(010)-oriented zinc selenide surface [Pmmn], d_slab = 6.1 Å | r2SCAN | VBM depth below vacuum 6.0 eV; vs measured: ZnSe (F-43m): ionisation energy = 6.76 eV
BiCdBaF [P4/nmm] | GAM | direction-averaged hole mass mh (harmonic mean) 0.213 m_e
MnAg2F5 [C2/c] | r2SCAN+rVV10 | highest spin moment of any atom 3.422 μ_B
(110)-oriented Y3Te2Se surface [I4/mmm], d_slab = 5.9 Å | r2SCAN+SOC | average DOS within approximately ±0.2 eV of the Fermi level 0.403 states/eV per atom
CoNiGe [P-62m], (10-10) surface, 11.4 Å film | PBEsol (remark: doubtful) | surface energy σ 2.0 J m-2
LN-type zinc metastannate, Mg incorporated on the Zn sublattice (Mg_Zn), site fraction 1/8 | PET-OMat-S (machine-learned potential) | substitutional energy -2.8 eV
(001)-oriented MgSrGe3 surface [Cmcm], d_slab = 8.1 Å | r2SCAN | work function 4.0 eV
(110)-oriented MnTa surface [Pm-3m], d_slab = 8.6 Å | r2SCAN | surface energy σ 2.9 J m-2
Mo2Se3Te [P2/m], free-standing 2D crystal, 2-layer | LDA | VBM depth below vacuum 4.9 eV
RhIr9Nb2 [P4/mmm] | r2SCAN | average DOS within approximately ±0.4 eV of the Fermi level 0.753 states/eV per atom
(010)-oriented Al3Fe3Mn2 surface [Immm], d_slab = 9.9 Å | PBEsol (remark: doubtful) | work function 4.9 eV
BaMg2Ag2Ga2 [R-3m], (10-11) surface, 11.6 Å film | HSE06 | computed band gap 0.0 eV
(110)-oriented AlZnSc2 surface [P4/mmm], d_slab = 9.3 Å | WC | work function 3.8 eV
Cd6ZnTe7 [R3m], neutral O interstitial, 42-atom cell | HSE06 | maximum displacement of a host atom from its unrelaxed position 0.409 Å
Co2Fe2Mo [P-1] | EAM (force field) (remark: doubtful: the cell and its end members may not have kept one structure) | ΔE_mix vs. I4/m MoFe4 and I4/m MoCo4 -32.32 meV/atom
MgZrPd [P31m], neutral Mg vacancy, 27-atom cell | r2SCAN | average outward relaxation of the first-neighbor shell around the defect -0.524 Å | maximum displacement of a host atom from its unrelaxed position 2.486 Å